{"compound": "Ba₂TeSe₂", "space_group": "No. 139", "method": "DFT (LDA)", "me* [m₀]": 0.41}
{"compound": "magnesium carbodiimide", "space_group": "No. 166", "system": "under biaxial strain of -1.5% in the (11-20) plane", "method": "SCAN+rVV10", "remark": "doubtful", "me* [m₀]": 0.93}
{"compound": "Hf2GeSiO8", "space_group": "I-4", "system": "+0.5% biaxial strain in the (001) plane", "method": "DFT (r2SCAN)", "me* [m₀]": 1.41}
{"compound": "rhombohedral perovskite AlBiO₃", "system": "under biaxial strain of +2% in the (10-10) plane", "method": "hybrid DFT (HSE06)", "remark": "doubtful", "me* [m₀]": 0.35}
{"compound": "C₂Cl₃N", "space_group": "No. 14", "system": "1.5 GPa", "method": "r2SCAN+rVV10+SOC", "me* [m₀]": 1.19}
{"compound": "Sr2GeS3", "space_group": "C2/c", "method": "WC", "me* [m₀]": 0.34}
{"compound": "NbTa₂PO₁₀", "space_group": "No. 8", "system": "at the lattice parameters of Ta₂NbVO₁₀", "method": "DFT-PBEsol", "remark": "doubtful", "me* [m₀]": 1.29}
{"compound": "Ni₂PtPdTi₄Si₄", "space_group": "No. 6", "method": "AM05", "me* [m₀]": 1.31}
{"compound": "HfLi₂K₂Se₄", "space_group": "No. 12", "method": "DFT (r2SCAN)", "remark": "doubtful", "me* [m₀]": 0.48}
{"compound": "Al₄ZnAs₄S", "space_group": "No. 160", "method": "MS2", "me* [m₀]": 0.35}
{"compound": "WIn₂O₆", "space_group": "No. 121", "method": "mTASK", "me* [m₀]": 0.45}
{"compound": "NbCa₂N₃", "space_group": "No. 15", "method": "DFT (r2SCAN)", "remark": "doubtful", "me* [m₀]": 1.08}
{"compound": "thortveitite-type zinc pyrovanadate", "system": "[010], [100] shear strain component = +5.4%", "method": "DFT (r2SCAN)", "remark": "doubtful: the cells may differ in a second way, such as a distortion that only some of them made, so their differences needn't come from the stated change", "me* [m₀]": 1.48}
{"compound": "C₄O₂S₄", "space_group": "No. 14", "system": "1 GPa", "method": "HSE06+D3", "me* [m₀]": 2.01}
{"compound": "hafnium(IV) sulfide", "space_group": "No. 137", "method": "DFT-PBEsol", "me* [m₀]": 0.44}
{"compound": "LiLa2CuO2S2", "space_group": "P-4m2", "method": "DFT (LDA)", "me* [m₀]": 0.62}